According to HSE, Pb substituting for Cd (Pb_Cd) in rocksalt cadmium selenide (1 out of 16) has a calculated electronic gap between occupied and empty levels of 0.000 eV.
According to r²SCAN, the ordered Cd0.75Hg0.25S (110) surface (Pmn2_1, no. 31) (thickness t = 10.8 Å) has a valence band maximum below the vacuum level of 6.1 eV.
According to MACE-MPA-0 (machine-learned potential), As substituting for P (As_P) in SrGaP (Pnma, no. 62) (1 out of 8) has a substitution energy of 0.1 eV.
At the HSE level, the LaScSe2 (11-20) surface (R-3m, no. 166) (thickness t = 15.9 Å) shows a vacuum work function of 2.6 eV.
According to GAM, the Pd5Ni (10-10) surface (R32, no. 155) (thickness t = 6.7 Å) has a DOS within ~0.2 eV of EF of 1.529 states/eV per atom and a largest local spin magnetic moment μ_spin of 1.066 μB.
At the PET-MAD-S 1.6 (machine-learned potential) level, Tl2SeI4 (I4/mmm, no. 139) shows a lowest optical-branch frequency at the BZ center (negative for an imaginary mode) of 31.72 1/cm.
At the rev-vdW-DF2 level, the Pd2Ga2Al (10-10) surface (P-3m1, no. 164) (thickness t = 11.0 Å) shows a DOS within ~0.2 eV of EF of 0.394 states/eV per atom.
At the MS0 level, Cu2HgSiSeSTe2 (Cm) (remark: doubtful: it includes the strain energy of another functional's geometry) shows a mixing enthalpy with respect to Fmm2 Cu2HgSiS2Te2 and Fmm2 Cu2HgSiSe2Te2 of -3.851 meV per atom.